{"compound": "U2N3", "space_group": "P-3m1", "method": "HSE06", "total magnetic moment per atom [μB/atom]": 0.60}
{"compound": "Sc3RhCo2", "space_group": "P4/mmm, tetragonal", "system": "(101) face, 11.8 Å thick", "method": "N12", "total magnetic moment per atom [μB/atom]": 0.15}
{"compound": "Co5Pd3", "space_group": "P3m1", "system": "(11-20) surface, 3.9 Å film", "method": "HSE06", "remark": "doubtful: the run may have ended in a false, metastable or unconverged electronic or spin state", "total magnetic moment per atom [μB/atom]": 1.42}
{"compound": "UAu2Al2", "space_group": "Cmme, orthorhombic", "system": "(110) face, 8.5 Å thick", "method": "PBEsol", "remark": "not the ground state", "total magnetic moment per atom [μB/atom]": 0.57}